Relaxed structures from a DFT study of the reaction O-H* + O-Zr(NEt2)3* → (O)2Zr(NEt2)2* + HNEt2 (later ligand exchange; following O-H* + Zr(NEt2)4 → O-Zr(NEt2)3* + HNEt2; the grafted Zr is bonded to one O of the surface) on amorphous SiO2 with 4.1 OH per nm²

They can include metastable forms, forms that only their symmetry keeps from distorting, and reference structures, such as a clean host or a free molecule. Many lattices were held, and may come from another functional. Learned potentials proposed many of the starting structures, and made any amorphous part.

A slab (8 C, 30 H, 2 N, 60 O, 29 Si and 1 Zr atoms), relaxed in r2SCAN+rVV10 with the first 34 atoms held:
130
Lattice="12.0481 0 0 -0.1842 12.0409 0 0 0 30" pbc="T T F"
H 6.495 8.504 6
H 1.397 2.37 6.221
H 5.891 4.253 6.189
H 11.44 11.547 6.236
O 0.269 11.59 6.618
O 0.771 2.226 6.933
O 8.161 3.645 7.092
H 10.634 4.226 7.212
Si 6.606 3.958 7.436
Si 6.571 8.685 7.449
Si 0.771 0.764 7.654
O 7.192 10.182 7.744
H 2.94 4.14 7.884
Si 9.444 3.98 8.027
O 5.941 2.668 8.148
O 7.549 7.546 8.092
O 5.076 8.57 8.086
O 2.237 0.405 8.21
O 6.488 5.182 8.481
O 9.145 0.083 8.704
O 11.695 0.874 8.784
O 9.067 5.368 8.81
O 3.884 10.753 8.875
O 9.703 2.679 8.951
Si 7.654 6.183 8.968
Si 7.948 10.878 9
Si 3.326 0.06 9.346
Si 10.2 1.178 9.301
Si 4.285 9.267 9.312
O 8.806 9.659 9.647
O 2.968 8.441 9.835
O 6.863 11.426 10.101
O 5.329 9.28 10.562
O 2.308 11.819 10.685
Si 3.021 4.289 9.317
O 3.028 5.887 9.423
O 4.467 1.164 9.656
Si 5.358 2.515 9.663
O 4.386 3.751 9.991
O 1.813 3.558 10.115
O 7.326 6.418 10.536
Si 2.85 7.007 10.54
O 6.514 2.609 10.801
O 10.331 1.1 10.903
O 1.382 6.761 11.187
Si 9.177 9.495 11.238
O 11.717 3.289 11.477
Si 1.286 3.294 11.625
O 4.128 7.008 11.555
O 10.621 10.065 11.635
O 9.001 3.206 11.721
O 8.999 7.972 11.715
Si 7.078 11.498 11.708
Si 10.42 2.408 11.864
Si 4.956 8.38 11.9
Si 7.587 2.441 12.003
Si 7.663 7.08 11.965
Si 1.999 0.262 12.146
O 7.939 0.866 12.065
O 8.126 10.354 12.116
O 1.922 1.902 12.211
O 0.333 11.764 12.423
O 6.396 7.969 12.493
O 1.694 4.568 12.576
Si 1.149 6.113 12.659
O 5.819 11.324 12.711
O 3.96 9.225 12.842
Si 11.369 10.638 12.956
O 7.971 6.043 13.16
O 11.694 6.095 13.259
O 2.759 11.588 13.264
O 10.671 1.949 13.374
O 7.087 2.798 13.501
O 1.922 7.202 13.599
O 0.074 9.337 13.565
Si 3.345 10.227 13.952
O 10.407 11.406 14.05
Si 1.112 8.393 14.392
Si 5.917 11.277 14.362
Si 10.302 0.913 14.565
H 3.164 4.304 14.584
H 8.021 10.54 14.613
Si 8.286 6.403 14.726
Si 11.26 6.36 14.832
O 9.786 7.019 14.817
O 6.18 0.738 14.913
O 8.718 1.085 14.872
H 3.402 1.839 14.922
Si 7.299 1.902 14.869
O 2.259 9.433 14.871
O 7.12 10.298 14.863
O 4.552 10.644 14.932
H 7.093 8.3 15.123
O 7.188 7.37 15.382
O 0.217 7.523 15.443
H 1.951 5.166 15.52
H 1.481 0.364 15.563
C 2.71 4.371 15.583
O 8.326 5.022 15.599
O 11.287 4.958 15.63
O 11.179 1.42 15.806
H 9.24 4.785 15.828
C 2.926 1.957 15.908
N 2.028 3.107 15.886
H 7.39 3.726 16.084
O 7.064 2.806 16.169
C 2.218 0.675 16.308
Zr 0.053 3.171 16.293
H 4.158 5.782 16.315
H 2.76 11.91 16.429
H 3.743 2.146 16.618
H 4.615 4.108 16.615
C 3.769 4.798 16.593
H 1.695 0.793 17.265
H 9.612 2.661 17.403
H 3.351 4.869 17.601
H 9.689 4.402 17.843
C 9.688 3.378 18.231
N 0.109 3.215 18.328
H 2.161 2.939 18.572
H 8.77 3.253 18.808
C 10.916 3.136 19.092
C 1.29 3.188 19.186
H 1.651 5.323 19.183
H 10.844 2.147 19.575
H 1.182 2.38 19.928
H 10.924 3.878 19.903
C 1.551 4.508 19.906
H 2.476 4.448 20.487
H 0.745 4.768 20.595

A slab (8 C, 30 H, 2 N, 60 O, 29 Si and 1 Zr atoms), relaxed in r2SCAN+rVV10 with the first 34 atoms held:
130
Lattice="12.0481 0 0 -0.1842 12.0409 0 0 0 30" pbc="T T F"
H 6.495 8.504 6
H 1.397 2.37 6.221
H 5.891 4.253 6.189
H 11.44 11.547 6.236
O 0.269 11.59 6.618
O 0.771 2.226 6.933
O 8.161 3.645 7.092
H 10.634 4.226 7.212
Si 6.606 3.958 7.436
Si 6.571 8.685 7.449
Si 0.771 0.764 7.654
O 7.192 10.182 7.744
H 2.94 4.14 7.884
Si 9.444 3.98 8.027
O 5.941 2.668 8.148
O 7.549 7.546 8.092
O 5.076 8.57 8.086
O 2.237 0.405 8.21
O 6.488 5.182 8.481
O 9.145 0.083 8.704
O 11.695 0.874 8.784
O 9.067 5.368 8.81
O 3.884 10.753 8.875
O 9.703 2.679 8.951
Si 7.654 6.183 8.968
Si 7.948 10.878 9
Si 3.326 0.06 9.346
Si 10.2 1.178 9.301
Si 4.285 9.267 9.312
O 8.806 9.659 9.647
O 2.968 8.441 9.835
O 6.863 11.426 10.101
O 5.329 9.28 10.562
O 2.308 11.819 10.685
Si 3.019 4.29 9.319
O 3.017 5.888 9.429
O 4.466 1.166 9.657
Si 5.358 2.516 9.664
O 4.387 3.754 9.989
O 1.814 3.56 10.121
O 7.324 6.417 10.536
Si 2.847 7.009 10.547
O 6.515 2.612 10.802
O 10.337 1.101 10.903
O 1.385 6.764 11.212
Si 9.179 9.493 11.236
O 11.721 3.293 11.487
Si 1.29 3.295 11.633
O 4.129 7.009 11.557
O 10.627 10.058 11.629
O 9.007 3.206 11.719
O 8.999 7.97 11.712
Si 7.082 11.499 11.708
Si 10.426 2.407 11.867
Si 4.956 8.381 11.9
Si 7.593 2.443 12
Si 7.661 7.082 11.963
Si 2.001 0.26 12.146
O 7.944 0.867 12.061
O 8.132 10.356 12.115
O 1.925 1.9 12.211
O 0.334 11.763 12.421
O 6.398 7.976 12.49
O 1.704 4.564 12.59
Si 1.156 6.108 12.682
O 5.823 11.328 12.711
O 3.959 9.224 12.845
Si 11.376 10.628 12.949
O 7.961 6.048 13.161
O 11.701 6.085 13.285
O 2.759 11.584 13.266
O 10.673 1.941 13.376
O 7.103 2.798 13.502
O 1.929 7.193 13.626
O 0.089 9.329 13.551
Si 3.347 10.226 13.955
O 10.411 11.389 14.043
Si 1.117 8.393 14.402
Si 5.921 11.284 14.361
Si 10.314 0.895 14.561
H 8.026 10.55 14.619
H 2.975 4.531 14.746
Si 8.273 6.436 14.722
Si 11.238 6.385 14.844
O 9.771 7.063 14.792
O 6.189 0.745 14.914
O 8.731 1.071 14.874
Si 7.318 1.901 14.867
H 3.424 2.17 14.875
O 2.261 9.438 14.879
O 7.124 10.306 14.863
O 4.557 10.648 14.929
H 1.94 1.249 15.058
H 7.087 8.339 15.113
O 7.171 7.406 15.365
O 0.206 7.539 15.452
C 2.616 1.935 15.583
O 8.321 5.068 15.615
O 11.208 4.999 15.67
O 11.203 1.39 15.802
C 2.643 4.409 15.787
H 9.246 4.847 15.826
N 1.877 3.164 15.891
H 1.961 5.248 15.994
H 7.414 3.738 16.07
O 7.104 2.813 16.164
Zr 11.975 3.194 16.353
H 3.683 0.3 16.508
H 4.603 3.758 16.475
H 4.331 5.498 16.551
C 3.857 4.523 16.702
C 3.169 1.216 16.809
H 3.881 1.834 17.357
H 2.354 0.943 17.488
H 9.592 2.392 17.499
H 9.488 4.162 17.782
H 3.58 4.437 17.755
C 9.584 3.182 18.261
N 0.001 3.253 18.386
H 2.056 3.073 18.691
H 8.668 3.026 18.834
H 1.535 5.503 18.901
C 10.812 3.136 19.152
C 1.173 3.397 19.247
H 10.821 2.194 19.724
C 1.386 4.823 19.745
H 10.743 3.949 19.89
H 1.074 2.713 20.106
H 0.531 5.185 20.321
H 2.269 4.878 20.388

A slab (8 C, 30 H, 2 N, 60 O, 29 Si and 1 Zr atoms), relaxed in r2SCAN+rVV10 with the first 34 atoms held:
130
Lattice="12.0481 0 0 -0.1842 12.0409 0 0 0 30" pbc="T T F"
H 6.495 8.504 6
H 1.397 2.37 6.221
H 5.891 4.253 6.189
H 11.44 11.547 6.236
O 0.269 11.59 6.618
O 0.771 2.226 6.933
O 8.161 3.645 7.092
H 10.634 4.226 7.212
Si 6.606 3.958 7.436
Si 6.571 8.685 7.449
Si 0.771 0.764 7.654
O 7.192 10.182 7.744
H 2.94 4.14 7.884
Si 9.444 3.98 8.027
O 5.941 2.668 8.148
O 7.549 7.546 8.092
O 5.076 8.57 8.086
O 2.237 0.405 8.21
O 6.488 5.182 8.481
O 9.145 0.083 8.704
O 11.695 0.874 8.784
O 9.067 5.368 8.81
O 3.884 10.753 8.875
O 9.703 2.679 8.951
Si 7.654 6.183 8.968
Si 7.948 10.878 9
Si 3.326 0.06 9.346
Si 10.2 1.178 9.301
Si 4.285 9.267 9.312
O 8.806 9.659 9.647
O 2.968 8.441 9.835
O 6.863 11.426 10.101
O 5.329 9.28 10.562
O 2.308 11.819 10.685
Si 3.024 4.293 9.318
O 3.039 5.89 9.425
O 4.468 1.164 9.657
Si 5.359 2.514 9.664
O 4.387 3.75 9.991
O 1.815 3.573 10.125
O 7.324 6.414 10.538
Si 2.854 7.008 10.543
O 6.512 2.611 10.808
O 10.332 1.098 10.902
O 1.39 6.757 11.197
Si 9.177 9.489 11.235
O 11.716 3.291 11.475
Si 1.284 3.299 11.632
O 4.127 7.015 11.564
O 10.631 10.044 11.612
O 9.005 3.21 11.711
O 8.994 7.968 11.716
Si 7.085 11.5 11.708
Si 10.421 2.409 11.858
Si 4.956 8.387 11.904
Si 7.593 2.444 12.002
Si 7.658 7.078 11.967
Si 1.996 0.264 12.144
O 7.947 0.869 12.06
O 8.135 10.357 12.115
O 1.919 1.904 12.213
O 0.327 11.765 12.402
O 6.397 7.977 12.493
O 1.681 4.564 12.599
Si 1.15 6.114 12.669
O 5.825 11.338 12.713
O 3.967 9.238 12.851
Si 11.383 10.618 12.928
O 7.957 6.047 13.171
O 11.687 6.122 13.249
O 2.744 11.593 13.273
O 10.666 1.94 13.366
O 7.12 2.799 13.51
O 0.109 9.328 13.53
O 1.934 7.188 13.618
Si 3.345 10.238 13.959
O 10.408 11.369 14.017
H 3.39 4.601 14.324
Si 1.125 8.391 14.393
Si 5.919 11.294 14.364
Si 10.322 0.874 14.537
H 8.016 10.538 14.608
Si 8.272 6.444 14.73
Si 11.242 6.39 14.818
O 9.773 7.063 14.797
O 6.201 0.752 14.922
O 8.743 1.047 14.867
Si 7.343 1.895 14.87
O 2.266 9.435 14.88
O 7.114 10.304 14.863
O 4.547 10.676 14.935
H 3.248 2.018 14.965
H 7.084 8.352 15.104
C 3.818 4.585 15.327
H 4.598 3.82 15.358
O 7.171 7.421 15.364
O 0.207 7.541 15.438
H 4.297 5.55 15.515
O 11.242 4.987 15.609
O 8.318 5.088 15.643
H 1.915 1.12 15.669
O 11.237 1.355 15.76
C 2.654 1.904 15.882
H 9.237 4.891 15.895
H 7.438 3.743 16.064
O 7.165 2.806 16.175
N 1.921 3.145 16.154
Zr 11.962 3.174 16.317
C 2.751 4.331 16.387
H 2.079 5.201 16.449
H 4.031 0.503 16.766
C 3.553 1.45 17.024
H 4.349 2.172 17.224
H 9.652 3.08 17.152
H 3.239 4.26 17.37
H 2.972 1.306 17.94
C 9.987 3.088 18.211
N 11.439 3.252 18.26
H 9.952 0.937 18.392
H 8.383 1.721 18.666
H 9.492 3.969 18.652
C 9.459 1.805 18.838
H 1.995 3.15 19.064
H 1.468 4.84 19.078
C 11.968 3.425 19.598
C 1.367 3.876 19.585
H 9.636 1.793 19.915
H 11.352 4.167 20.132
H 11.881 2.487 20.169
H 1.743 3.985 20.605

A slab (8 C, 30 H, 2 N, 60 O, 29 Si and 1 Zr atoms), relaxed in r2SCAN+rVV10 with the first 34 atoms held:
130
Lattice="12.0481 0 0 -0.1842 12.0409 0 0 0 30" pbc="T T F"
H 6.495 8.504 6
H 1.397 2.37 6.221
H 5.891 4.253 6.189
H 11.44 11.547 6.236
O 0.269 11.59 6.618
O 0.771 2.226 6.933
O 8.161 3.645 7.092
H 10.634 4.226 7.212
Si 6.606 3.958 7.436
Si 6.571 8.685 7.449
Si 0.771 0.764 7.654
O 7.192 10.182 7.744
H 2.94 4.14 7.884
Si 9.444 3.98 8.027
O 5.941 2.668 8.148
O 7.549 7.546 8.092
O 5.076 8.57 8.086
O 2.237 0.405 8.21
O 6.488 5.182 8.481
O 9.145 0.083 8.704
O 11.695 0.874 8.784
O 9.067 5.368 8.81
O 3.884 10.753 8.875
O 9.703 2.679 8.951
Si 7.654 6.183 8.968
Si 7.948 10.878 9
Si 3.326 0.06 9.346
Si 10.2 1.178 9.301
Si 4.285 9.267 9.312
O 8.806 9.659 9.647
O 2.968 8.441 9.835
O 6.863 11.426 10.101
O 5.329 9.28 10.562
O 2.308 11.819 10.685
Si 3.019 4.289 9.319
O 3.015 5.886 9.435
O 4.468 1.166 9.659
Si 5.359 2.518 9.666
O 4.387 3.756 9.988
O 1.817 3.55 10.119
O 7.341 6.408 10.546
Si 2.843 7.011 10.549
O 6.508 2.628 10.814
O 10.338 1.091 10.9
O 1.378 6.77 11.207
Si 9.17 9.497 11.237
O 11.727 3.276 11.487
Si 1.294 3.287 11.631
O 4.118 7.016 11.566
O 10.627 10.048 11.605
O 9.022 3.214 11.69
O 8.999 7.976 11.727
Si 7.08 11.509 11.71
Si 10.428 2.398 11.86
Si 4.953 8.385 11.902
O 7.952 0.878 12.037
Si 7.611 2.454 11.988
Si 7.665 7.084 11.975
Si 1.996 0.26 12.143
O 8.12 10.357 12.113
O 1.933 1.899 12.222
O 0.325 11.765 12.38
O 6.393 7.972 12.485
O 1.694 4.559 12.585
Si 1.136 6.098 12.667
O 5.814 11.383 12.718
O 3.977 9.236 12.861
Si 11.401 10.604 12.914
O 7.967 6.086 13.207
O 11.669 6.097 13.244
O 2.728 11.576 13.276
O 10.648 1.921 13.369
O 7.183 2.811 13.512
O 0.133 9.311 13.495
O 1.924 7.15 13.637
Si 3.336 10.227 13.967
O 10.458 11.342 14.031
Si 1.109 8.363 14.391
Si 5.888 11.375 14.371
Si 10.335 0.841 14.535
H 3.329 3.762 14.616
O 8.73 0.909 14.806
Si 8.187 6.517 14.774
O 6.177 0.84 14.929
Si 7.414 1.888 14.857
Si 11.32 6.234 14.86
O 2.266 9.401 14.88
O 7.139 10.462 14.884
O 4.535 10.71 14.933
H 7.988 10.927 14.877
O 9.771 6.615 15.029
H 7.378 8.738 14.96
H 3.522 1.489 15.323
O 7.388 7.811 15.263
H 2.222 4.848 15.446
O 0.154 7.529 15.417
C 2.907 4.006 15.603
O 11.669 4.848 15.579
H 1.456 0.158 15.741
O 11.197 1.338 15.781
O 7.555 5.355 15.75
H 7.541 3.775 16.012
N 2.13 2.86 16.088
H 4.46 5.39 16.12
C 2.944 1.661 16.245
O 7.471 2.803 16.164
Zr 0.118 3.044 16.345
H 6.808 5.692 16.256
C 4.034 4.466 16.526
C 2.118 0.429 16.567
H 4.833 3.724 16.6
H 2.588 11.62 16.774
H 3.687 1.816 17.042
H 9.875 3.075 17.29
H 1.491 0.583 17.455
H 3.66 4.677 17.531
H 10.07 5.422 18.135
N 11.722 3.19 18.308
C 10.259 3.272 18.31
H 8.599 4.598 18.685
C 9.69 4.611 18.763
H 9.839 2.448 18.909
H 2.172 2.314 19.008
H 2.135 4.075 19.135
C 0.261 3.13 19.63
C 1.776 3.149 19.591
H 9.949 4.829 19.801
H 11.958 2.218 20.144
H 11.958 3.977 20.238
H 2.184 3.084 20.603

A slab (8 C, 30 H, 2 N, 60 O, 29 Si and 1 Zr atoms), relaxed in r2SCAN+rVV10 with the first 34 atoms held:
130
Lattice="12.0481 0 0 -0.1842 12.0409 0 0 0 30" pbc="T T F"
H 6.495 8.504 6
H 1.397 2.37 6.221
H 5.891 4.253 6.189
H 11.44 11.547 6.236
O 0.269 11.59 6.618
O 0.771 2.226 6.933
O 8.161 3.645 7.092
H 10.634 4.226 7.212
Si 6.606 3.958 7.436
Si 6.571 8.685 7.449
Si 0.771 0.764 7.654
O 7.192 10.182 7.744
H 2.94 4.14 7.884
Si 9.444 3.98 8.027
O 5.941 2.668 8.148
O 7.549 7.546 8.092
O 5.076 8.57 8.086
O 2.237 0.405 8.21
O 6.488 5.182 8.481
O 9.145 0.083 8.704
O 11.695 0.874 8.784
O 9.067 5.368 8.81
O 3.884 10.753 8.875
O 9.703 2.679 8.951
Si 7.654 6.183 8.968
Si 7.948 10.878 9
Si 3.326 0.06 9.346
Si 10.2 1.178 9.301
Si 4.285 9.267 9.312
O 8.806 9.659 9.647
O 2.968 8.441 9.835
O 6.863 11.426 10.101
O 5.329 9.28 10.562
O 2.308 11.819 10.685
Si 3.021 4.293 9.315
O 3.036 5.89 9.425
O 4.469 1.163 9.657
Si 5.358 2.515 9.665
O 4.38 3.747 9.992
O 1.804 3.571 10.108
O 7.327 6.414 10.539
Si 2.853 7.009 10.543
O 6.509 2.621 10.808
O 10.334 1.099 10.902
O 1.388 6.757 11.195
Si 9.174 9.493 11.237
O 11.713 3.292 11.482
Si 1.282 3.298 11.617
O 4.126 7.015 11.563
O 10.626 10.051 11.624
O 9.005 3.209 11.72
O 8.995 7.971 11.717
Si 7.08 11.502 11.709
Si 10.421 2.405 11.866
Si 4.954 8.387 11.904
Si 7.59 2.446 12.002
Si 7.659 7.081 11.969
Si 1.995 0.262 12.143
O 7.942 0.872 12.05
O 8.129 10.358 12.115
O 1.918 1.903 12.196
O 0.33 11.759 12.407
O 6.395 7.974 12.494
O 1.698 4.559 12.583
Si 1.161 6.107 12.667
O 5.822 11.342 12.717
O 3.963 9.241 12.845
Si 11.382 10.618 12.941
O 7.966 6.053 13.174
O 11.703 6.093 13.262
O 2.747 11.599 13.275
O 10.668 1.931 13.371
O 7.11 2.799 13.509
O 0.1 9.32 13.537
O 1.938 7.187 13.613
H 3.844 3.46 13.996
Si 3.342 10.239 13.958
O 10.422 11.373 14.04
Si 1.127 8.387 14.392
Si 5.908 11.302 14.37
Si 10.303 0.878 14.548
H 1.541 2.897 14.621
Si 8.284 6.445 14.733
H 8.013 10.599 14.662
O 8.708 1.01 14.828
Si 11.268 6.367 14.83
O 9.797 7.029 14.817
O 6.168 0.764 14.925
Si 7.327 1.889 14.866
O 2.262 9.436 14.875
O 7.112 10.324 14.871
O 4.543 10.669 14.937
C 3.516 3.641 15.023
H 3.243 4.695 15.119
H 7.116 8.373 15.099
H 2.635 1.682 15.248
C 2.341 2.736 15.37
O 7.205 7.444 15.367
O 0.222 7.529 15.443
O 11.283 4.961 15.628
O 8.299 5.087 15.648
H 4.366 3.441 15.682
O 11.15 1.387 15.805
H 9.211 4.857 15.887
H 7.44 3.73 16.074
O 7.187 2.789 16.181
Zr 11.822 3.184 16.511
N 1.766 2.969 16.693
H 4.018 1.267 17.041
C 2.672 2.799 17.821
H 3.45 3.576 17.8
H 2.58 0.63 17.856
C 3.331 1.425 17.877
H 9.886 5.761 17.982
H 9.44 1.149 18.226
H 11.929 1.353 18.255
N 11.164 3.306 18.405
H 11.589 5.999 18.412
H 2.09 2.971 18.733
H 3.913 1.326 18.797
C 10.613 5.685 18.795
C 11.31 1.951 18.948
C 9.994 1.218 19.166
C 10.668 4.279 19.36
H 10.176 0.205 19.535
H 10.312 6.39 19.572
H 9.666 3.99 19.711
H 9.366 1.733 19.897
H 11.893 1.998 19.881
H 11.323 4.262 20.247
